Calculated properties

EuAgSn3 (space group I4mm)
functional: HISS
average volume per atom: 27.7 A^3/atom

LiIrSe2 (space group R-3m), (11-20) in-plane biaxial strain of +3%, no out-of-plane cell relaxation
functional: PET-OMAD-S (machine-learned potential)
E_strained − E_unstrained: 11.42 meV atom⁻¹
average in-plane stress (σxx + σyy)/2 (tensile > 0): 3.301 GPa